Crystal & Symmetry & System & Functional & Remark & Isotropic ⁷³Ge hyperfine coupling a [MHz] & Axial ⁷³Ge hyperfine coupling b (A∥ = a + 2b) [MHz] \\
\hline
rutile GeO$_{2}$ & - & $\mathrm{Mn_{Ge}}$, charge 0, spin 3/2, about D2h symmetry, nucleus: Ge with 6 O at 1.87 to 1.91 Å, 3.43 Å from the atom with the most spin, mean of 4 alike & r2SCAN on HSE06 geometries & the isotropic part lacks core polarization & -0.94 & -0.09 \\
diamond-cubic Ge & Fd-3m & P on Ge's site next to a vacancy of Ge, at the measured lattice, charge 0, spin 1/2, about Cs symmetry, nucleus: Ge with 4 Ge at 2.44 to 2.48 Å, 2.48 Å from the atom with the most spin, mean of 2 alike & PBEsol on HSE06 geometries & probably depends on the cell's size; sensitive to the k-mesh; rough, as it's sensitive to the k-mesh; the isotropic part lacks core polarization & -7.90 & -1.85 \\